{"compound": "Y₂F₃Cl₃", "space_group": "P6̄m2, hexagonal", "method": "PET-MAD-S 1.6 (machine-learned potential)", "remark": "without LO-TO splitting", "highest-frequency Γ mode without LO–TO splitting [cm-1]": 395}
{"compound": "HfSi₅N₈", "space_group": "I4̄, tetragonal", "method": "PET-OMat-S (machine-learned potential)", "remark": "without LO-TO splitting", "highest-frequency Γ mode without LO–TO splitting [cm-1]": 934}